DFT results

We ran MACE-MPA-0 (machine-learned potential) on Hf₂ZrTiO₈ (P4̄2m, No. 111) (-2.4% biaxial strain in the (001) plane) and found that its ΔE vs. the undeformed cell is 17.81 meV/atom and its mean in-plane normal stress in the tension-positive convention is -11.12 GPa. When B₂NAs (P6̄m2, No. 187) is calculated with rVV10, the formation energy per atom is 0.69 eV atom⁻¹. We ran MACE-MPA-0 (machine-learned potential) on In₂AlGaO₆ (R3, No. 146) and found that its atomic volume is 11.0 A^3/atom. When W₃MoSe₆Te₂ (Pm, No. 6) (-1.6% biaxial strain in the (001) plane) is calculated with DFT-PBE (remark: doubtful), the electron band mass is 0.42 m_0. We ran DFT-PBEsol on BaPbNb₂O₆ (P4/mmm, No. 123) and found that its minimum optical phonon frequency ω_min at the Γ point (imaginary modes negative) is -35.79 1/cm. We ran PBE+D3(BJ) on SiSe₂ (I4̄2d, No. 122) and found that its crystallographic density Dx is 4.127 g/cm³, its avg. NN distance rNN is 2.298 Å, its unit cell dimension a is 5.683 Å, its unit-cell parameter c is 9.270 Å and its smallest separation between any silicon atom and another atom is 2.298 Å. In experiments on SiSe2 (Ibam), the density is 3.65 g/cm³. We ran SevenNet-l3i5 (machine-learned potential) on Sr2RuTaO6 (P4/mmm) and found that its stiffness matrix element C44 is 54.44 GPa, its Poisson's ratio (Voigt–Reuss–Hill average) is 0.322, its longitudinal sound velocity vl (polycrystalline) is 6.146 km s⁻¹, its shear sound speed (polycrystalline) is 3.152 km s⁻¹ and its Debye characteristic temperature from elastic data is 446.0 K. When Ga₃AlO₆ (Cm, No. 8) (-1.5% uniaxial strain along [001]) is calculated with GFN1-xTB (tight binding), the atomic volume is 11.0 A^3/atom.